First-principles data

| crystal | symmetry | method | modulus of rigidity [GPa] | modulus of elasticity in tension [GPa] | experimental value |
|---|---|---|---|---|---|
| trisilicon tetranitride | P6₃/m, No. 176 | r2SCAN | 110 | 276 | Si3N4 (phase not stated): Young's modulus 300 GPa (ceramic, approximate); Si3N4 (β, P63/m): shear modulus 123 GPa |
| CdGa₂SnSb₄ | I4̄, No. 82 | r²SCAN+rVV10 | 26 | 67 | - |
| K₂TaSbO₆ | P23, No. 195 | r2SCAN | 50 | 128 | - |
| Sn₂Bi | R3̄m, No. 166 | r2SCAN | 18 | 45 | - |